Calculated properties

r2SCAN run on GeSb2Te4, 2D sheet, +1% uniaxial strain along a shortest lattice vector (remark: doubtful: the k-points may have missed a band edge, or a crossing of bands) finished: EA = 4.67 eV
rSCAN run on In3GaTe4, 2D sheet, +1.5% uniaxial strain along a shortest lattice vector, other dimensions held finished: EA = 4.18 eV
AM05 run on SnInBiTe4, sheet (remark: doubtful) finished: EA = 4.79 eV
PBEsol+U run on CeNI, sheet finished: EA = 4.72 eV
HSE06@PBE run on InSbGeTe4, 2D sheet (remark: doubtful) finished: EA = 4.23 eV
HSE06 run on TiSn3Se8, 2D sheet finished: EA = 5.69 eV
PBEsol run on ZrSe3, 2D sheet, +2.4% biaxial strain in its plane finished: EA = 4.87 eV
SCAN run on W2MoS6, 2D sheet finished: EA = 4.35 eV
LDA run on PbI2, 2D sheet, +0.5% biaxial strain in its plane finished: EA = 3.98 eV
r2SCAN run on Na2BrI, 2D sheet, on the lattice of Ag2BrI (remark: doubtful) finished: EA = 2.18 eV
PBEsol run on USbAsO6, sheet, +2% biaxial strain in its plane (remark: doubtful) finished: EA = 4.25 eV
LDA run on ZnCl2, sheet, +0.75% biaxial strain in its plane finished: EA = 3.19 eV
SCAN run on HfSn2S6, 2D sheet finished: EA = 5.61 eV
PBEsol+U run on CrOCl, sheet, +1% uniaxial strain in its plane, at right angles to a shortest lattice vector, other dimensions held finished: EA = 5.16 eV
HSE06+D3(BJ) run on SnGeBi4Se8, 2D sheet, +1% biaxial strain in its plane (remark: doubtful: the run may have ended in a false, metastable or unconverged electronic or spin state) finished: EA = 5.74 eV
HSE06 run on AmOBr, sheet, +0.75% biaxial strain in its plane (remark: doubtful) finished: EA = 4.41 eV
PBEsol run on BiSbTe3, sheet, +1% uniaxial strain along a shortest lattice vector finished: EA = 4.43 eV
r2SCAN run on NpSO5, 2D sheet finished: EA = 6.43 eV
BLYP run on CdCl2, 2D sheet finished: EA = 4.35 eV
HSE06 run on Al2TeSe, 2D sheet (remark: doubtful) finished: EA = 3.60 eV
r2SCAN run on SnMoS4, 2D sheet, +3.2% biaxial strain in its plane finished: EA = 5.95 eV
r2SCAN run on MgCl2, sheet finished: EA = 1.58 eV
HSE06@PBE run on HfS2, 2D sheet finished: EA = 4.69 eV
r2SCAN run on Sb2SeS2, 2D sheet, -1.5% biaxial strain in its plane finished: EA = 4.07 eV